Calculated properties

HSE03 run on (100) Ge1 Sc5 Te4 surface [I4/m], t_film = 18.2 Å finished: average DOS within approximately ±0.2 eV of the Fermi level = 0.431 states/eV per atom
WC run on (001) Bi1 In2 Te1 surface [Cmcm], t_film = 12.3 Å finished: work function = 4.03 eV
HSE06 run on In6GaSn2 [C2/m], (001) surface, 10.1 Å film (remark: doubtful: it includes the strain energy of another functional's geometry) finished: γ_surf = 0.38 J m⁻²
HSE12s run on (11-20) As1 Cu1 Mg1 surface [P3m1], t_film = 6.2 Å finished: electron affinity (EA) = 4.42 eV
r2SCAN run on Al1 As6 Ga2 In3 [C2] finished: E_f = -0.43 eV/atom
PBEsol run on NbVSi [Pnma], (001) surface, 7.9 Å film finished: work function = 4.34 eV
AM05 run on Ba5 O14 V5 [P-3m1], Ta incorporated on the vanadium sublattice (site 2 of 3), 1 out of 5 finished: average DOS within approximately ±0.4 eV of the Fermi level = 0.366 states/eV per atom, spin polarisation near the Fermi level = 58.02 %, total spin moment m_s of the cell = 5.047 Bohr magnetons, maximum local spin moment = 1.509 Bohr magnetons
MACE-MPA-0 (machine-learned potential) run on In7NiSe8 [Cm], middle pair (remark: doubtful: it includes the strain energy of another functional's geometry) finished: pair interaction energy E_int (negative values indicate attraction) = -0.496 eV